Mg2NbIr (space group No. 216), neutral vacancy on the iridium sublattice, 64-atom cell, from the pure elements / TM (remark: doubtful: it includes the strain energy of another functional's geometry) / ΔEf: 5.26 eV
Sc6NiGa2 (space group No. 189), neutral nickel-on-scandium antisite defect (13-fold site), 27-atom cell, from the pure elements / PBEsol / ΔEf: 0.73 eV
Ba2SrPbSe4 (space group P2/m), neutral Se vacancy (next to 3 Ba, 2 Pb and 1 Sr), 32-atom cell, from the pure elements / PET-OMat-S (machine-learned potential) / ΔEf: 3.55 eV
In2GaN3 (space group No. 157), neutral vacancy on the indium sublattice (site 2 of 2), 36-atom cell, from the pure elements / r²SCAN / ΔEf: 5.90 eV
BaTiN2 (space group No. 129), neutral hydrogen interstitial defect, 32-atom cell, from the pure elements / HSE06 (remark: doubtful: it includes the strain energy of another functional's geometry) / ΔEf: 0.96 eV
Pb8SSe6Te (space group Cmmm), neutral Se vacancy (site 2 of 2), 32-atom cell, from the pure elements / LDA (remark: doubtful: it includes the strain energy of another functional's geometry) / ΔEf: 2.48 eV
ScZnIn2 (space group No. 123), neutral boron interstitial defect, 32-atom cell, from the pure elements / LDA (remark: doubtful: it includes the strain energy of another functional's geometry) / ΔEf: 1.20 eV
michenerite (PdBiTe), neutral vacancy on the tellurium sublattice, 24-atom cell, from the pure elements / PET-OMAD-S (machine-learned potential) / ΔEf: 1.85 eV
Mg7ZnO8 (space group Cm), neutral O interstitial, 32-atom cell, from the pure elements / r²SCAN / ΔEf: 1.45 eV
SrHfPd2 (space group No. 123), neutral vacancy on the palladium sublattice, 32-atom cell, from the pure elements / r²SCAN / ΔEf: 2.15 eV
FeNiZn2 (space group No. 99), neutral iron-on-zinc antisite defect (next to 4 Ni and 8 Zn), 32-atom cell, from the pure elements / HSE06 (remark: doubtful: it includes the strain energy of another functional's geometry) / ΔEf: 0.19 eV
RbTbS2 (space group R-3m), neutral Tb vacancy, 28-atom cell, from the pure elements / PBEsol / ΔEf: 7.66 eV
VNi7 (space group No. 187), neutral vanadium-on-nickel antisite defect (site 1 of 3), 24-atom cell, Ni-rich / HSE06 (remark: doubtful: it includes the strain energy of another functional's geometry) / ΔEf: -2.79 eV
Si3CGe2 (space group No. 8), neutral germanium interstitial, 36-atom cell, from the pure elements / LAK (remark: doubtful: it includes the strain energy of another functional's geometry) / ΔEf: 4.16 eV
CaPt3Cu2 (space group No. 191), neutral vacancy on the copper sublattice, 36-atom cell, from the pure elements / HSE06 (remark: doubtful: it includes the strain energy of another functional's geometry) / ΔEf: 1.05 eV
KAsS3 (space group No. 4), neutral sulfur-on-arsenic antisite defect, 30-atom cell, from the pure elements / BLYP+D3(BJ) (remark: doubtful: it includes the strain energy of another functional's geometry) / ΔEf: 0.66 eV